DFT results

* orthorhombic CsIO3 (Pmn21): DFT (PBEsol) (remark: doubtful) optical transition energy (median) 7.373 eV
* Li2SrPbAs2 (P-3m1), on the lattice of Li2SrPbSb2: DFT (r2SCAN) optical transition energy (median) 2.244 eV
* tetragonal Sr3Lu2O5Te (P4/mmm), on the lattice of Sr3Sc2O5Te: DFT (PBEsol) optical transition energy (median) 6.412 eV
* orthorhombic SnZnSe2 (Pmmn): r2SCAN+rVV10 optical transition energy (median) 2.728 eV
* tetragonal MgSn2S2Se (I4/mmm): HSE06+BSE optical transition energy (median) 2.922 eV
* cubic YSeCl (F-43m), on the lattice of LaSeCl: DFT (PBEsol) optical transition energy (median) 4.957 eV
* BiVO4 (C2): vdW-DF2 optical transition energy (median) 6.171 eV
* tetragonal AgNbO3 (P4mm): SCAN optical transition energy (median) 5.771 eV
* β-BeO: evGW0@r2SCAN optical transition energy (median) 17.87 eV
* Pb6SiO8 (F-43m), on the lattice of Sn6SiO8: DFT (r2SCAN) optical transition energy (median) 5.743 eV
* orthorhombic RbIO3 (Pmn21), on the lattice of CsIO3: DFT (PBEsol) optical transition energy (median) 6.920 eV
* tetragonal LiMg2NS (P4/mmm): rMGGAC optical transition energy (median) 7.115 eV
* BiNbO4 (C2): DFT (PBEsol) optical transition energy (median) 5.745 eV
* monoclinic BiTaO4 (C2): DFT (r2SCAN) optical transition energy (median) 6.418 eV
* tetragonal CaBiO2I (I4mm): DFT (r2SCAN) optical transition energy (median) 6.437 eV
* YSbO2F2 (P-4m2): HSE06+BSE optical transition energy (median) 6.173 eV
* cubic Na2TiTeO6 (Fm-3m): mBEEF optical transition energy (median) 6.667 eV
* cubic Rb2NaAlCl6 (Fm-3m): DFT (LDA) optical transition energy (median) 9.656 eV
* hexagonal NaAuF2 (P63/mmc), on the lattice of NaAgF2: DFT (r2SCAN) optical transition energy (median) 6.264 eV
* tetragonal CsInF2Cl2 (P4/mmm): mBJ optical transition energy (median) 13.23 eV
* tetragonal KCaSb (P4/nmm): HSE06+BSE optical transition energy (median) 3.279 eV
* KYS2 (P-3m1): DFT (PBEsol) optical transition energy (median) 5.979 eV
* LaSeCl (F-43m): TASK optical transition energy (median) 7.332 eV
* Mg5ZnO6 (P-6m2): DFT (PBEsol) optical transition energy (median) 9.535 eV